Simulation summary

formula, space group, system, theory, remark, result
CaWO4, I4_1/a, +0.75% shear strain between [001] and [110], r²SCAN+SOC, doubtful: the cell may not be fully relaxed, calculated E_gap 4.56 eV
Li2MgSnTe4, P2/m, -, DFT (r2SCAN), -, average volume per atom 26.8 Å3/atom
Cd3ZnTe4, R3m, -, DFT (PBEsol), doubtful, ε∞ (isotropic average) 9.156; mean long-wavelength refractive index 3.026
Cd3Zn3Se2Te4, Cm, -, hybrid DFT (HSE06), -, calculated E_gap 1.21 eV
NaAg4I5, I4/mmm, -, r²SCAN+D3(BJ)-ATM, -, electron effective mass 0.47 m_e
MoB3, R-3m, +1.6% biaxial strain in the (0001) plane, SCAN, -, electronic DOS in a window of about ±0.2 eV centered on the Fermi energy 0.109 states/eV per atom
Rh3In, Pm-3m, on the lattice of Pt3In, SG4, without LO-TO splitting, top zone-centre optical mode 191 1/cm
LaBiAl2O6, R3, -, HSE06+BSE, -, BSE refractive index at 589 nm 2.377